1. CoPtAl2 in P21: TM (remark: doubtful: it includes the strain energy of another functional's geometry) ΔH_mix relative to PtAl (P213) and CoAl (P213) 7.879 meV/atom